DFT results

[PBEsol] Fe2Co4Si3Ge (space group #25), uniaxial strain ∥ [001]: +2%: unit-cell parameter a = 3.705 Å, unit-cell parameter b = 4.811 Å, c-axis length = 6.637 Å, density ρ = 7.078 g cm⁻³, average distance from each atom to its closest neighbor = 2.351 Å, minimum first-shell coordination distance d_min of Si = 2.299 Å
[r2SCAN] Lu2Sc6SbAs7 (space group #44), uniaxial strain ∥ [010]: +2%: unit-cell parameter a = 7.885 Å, unit-cell parameter b = 11.38 Å, c-axis length = 7.882 Å, density ρ = 5.944 g cm⁻³, average distance from each atom to its closest neighbor = 2.759 Å, minimum first-shell coordination distance d_min of Sb = 2.817 Å
[r2SCAN] Mg3BeN2O (space group #123): unit-cell parameter a = 3.076 Å, c-axis length = 7.558 Å, density ρ = 2.923 g cm⁻³, average distance from each atom to its closest neighbor = 1.829 Å
[r2SCAN] AlB2-type ZrB2 (space group P6/mmm), -1% uniaxial strain along [0001]: unit-cell parameter a = 3.173 Å, c-axis length = 3.517 Å, density ρ = 6.111 g cm⁻³, average distance from each atom to its closest neighbor = 2.068 Å, minimum first-shell coordination distance d_min of Zr = 2.539 Å, first-shell Zr bond distance (max.) = 2.539 Å; vs observed: unstrained ZrB2 (P6/mmm): a = 3.167, c = 3.529 Å; unstrained ZrB2 (hexagonal, P6/mmm): density = 6.09 g/cm³ (from X-rays)
[r2SCAN] Ba2YZrO6 (space group #12), at 15 GPa: unit-cell parameter a = 10.17 Å, unit-cell parameter b = 5.834 Å, c-axis length = 5.966 Å, density ρ = 6.357 g cm⁻³, average distance from each atom to its closest neighbor = 2.167 Å, minimum first-shell coordination distance d_min of Zr = 2.050 Å
[r2SCAN] Ag2ZnIn2S5 (space group #8): unit-cell parameter a = 20.96 Å, unit-cell parameter b = 3.984 Å, c-axis length = 5.843 Å, density ρ = 4.753 g cm⁻³, average distance from each atom to its closest neighbor = 2.423 Å, angle β between the conventional lattice vectors a and c = 106.1 degrees
[r2SCAN] Pb2Sn2S3Se (space group #166): unit-cell parameter a = 4.204 Å, c-axis length = 41.19 Å, density ρ = 6.534 g cm⁻³, average distance from each atom to its closest neighbor = 2.953 Å
[PBEsol] CrCu3 (space group #59), ε_biax = +2% in the (001) plane: unit-cell parameter a = 4.274 Å, unit-cell parameter b = 5.340 Å, c-axis length = 4.342 Å, density ρ = 8.132 g cm⁻³, average distance from each atom to its closest neighbor = 2.513 Å, minimum first-shell coordination distance d_min of Cu = 2.504 Å
[r2SCAN] InAl4N5 (space group Imm2): unit-cell parameter a = 3.162 Å, unit-cell parameter b = 15.95 Å, c-axis length = 4.480 Å, density ρ = 4.305 g cm⁻³, average distance from each atom to its closest neighbor = 1.909 Å
[r2SCAN] Ca3SnF2 (space group #63), at 1 GPa: unit-cell parameter a = 8.928 Å, unit-cell parameter b = 11.53 Å, c-axis length = 5.243 Å, density ρ = 3.408 g cm⁻³, average distance from each atom to its closest neighbor = 2.448 Å
[PBE+U] LiMn3Zn2O8 (space group #15): unit-cell parameter a = 10.24 Å, unit-cell parameter b = 6.016 Å, c-axis length = 10.04 Å, angle β between the conventional lattice vectors a and c = 108.5 degrees
[r2SCAN] InGa2 (space group #139), ε_biax = +2% in the (001) plane: unit-cell parameter a = 3.449 Å